Simulation summary

r2SCAN predicts that Ta<sub>3</sub>Mn<sub>2</sub>Fe (P4/mmm) has a polycrystalline shear wave velocity of 2.811 km/s and a θ<sub>D</sub> from elastic constants of 386.4 K. PET-OMAD-S (machine-learned potential) gives HfZrGe<sub>2</sub>Sb<sub>2</sub> (Imma) a polycrystalline shear wave velocity of 2.811 km/s and a θ<sub>D</sub> from elastic constants of 338.9 K. PBEsol predicts that CsRbO<sub>2</sub> (Imm2) has a polycrystalline shear wave velocity of 1.193 km/s and a θ<sub>D</sub> from elastic constants of 139.9 K. PBEsol predicts that Rb<sub>5</sub>Na<sub>3</sub>S<sub>4</sub> (Pm) has a polycrystalline shear wave velocity of 1.822 km/s and a θ<sub>D</sub> from elastic constants of 195.3 K. PBEsol predicts that Ga<sub>4</sub>PAs<sub>2</sub>Sb (I-42m) has a polycrystalline shear wave velocity of 2.840 km/s and a θ<sub>D</sub> from elastic constants of 328.4 K. PBEsol gives Ga<sub>4</sub>Al<sub>3</sub>P<sub>7</sub> (R3m) a polycrystalline shear wave velocity of 3.836 km/s and a θ<sub>D</sub> from elastic constants of 465.5 K. HSE06 gives MgTaIr2 (Pmmm) a polycrystalline shear wave velocity of 2.586 km/s and a θ<sub>D</sub> from elastic constants of 344.0 K. HSE06 predicts that Gd<sub>2</sub>B (R-3m) has a polycrystalline shear wave velocity of 1.656 km/s and a θ<sub>D</sub> from elastic constants of 186.5 K. PBEsol gives Cd<sub>4</sub>Al<sub>2</sub>AsPN<sub>8</sub> (Pm) a polycrystalline shear wave velocity of 3.417 km/s and a θ<sub>D</sub> from elastic constants of 491.7 K. SevenNet-l3i5 (machine-learned potential) predicts that Mg<sub>2</sub>Cd<sub>3</sub>ZnO<sub>6</sub> (C2) has a polycrystalline shear wave velocity of 2.241 km/s and a θ<sub>D</sub> from elastic constants of 288.8 K. MACE-MPA-0 (machine-learned potential) predicts that MgCd3SeTe2S (Pm) has a polycrystalline shear wave velocity of 1.724 km/s and a θ<sub>D</sub> from elastic constants of 181.9 K. PBEsol gives MgSb<sub>4</sub>O<sub>8</sub> (P-1) a polycrystalline shear wave velocity of 2.512 km/s and a θ<sub>D</sub> from elastic constants of 344.6 K. PET-MAD-S 1.6 (machine-learned potential) gives In<sub>3</sub>GaTeSe<sub>2</sub>S (Pm) a polycrystalline shear wave velocity of 1.774 km/s and a θ<sub>D</sub> from elastic constants of 194.2 K. PET-OMAD-S (machine-learned potential) gives Cu<sub>3</sub>InGa<sub>2</sub>Te<sub>6</sub> (Cm) a polycrystalline shear wave velocity of 1.781 km/s and a θ<sub>D</sub> from elastic constants of 196.1 K. LDA predicts that TlInSeBr6 (I-4) has a polycrystalline shear wave velocity of 1.103 km/s and a θ<sub>D</sub> from elastic constants of 121.7 K. HSE06 gives SrPdH4 (Immm) a polycrystalline shear wave velocity of 1.916 km/s and a θ<sub>D</sub> from elastic constants of 275.1 K.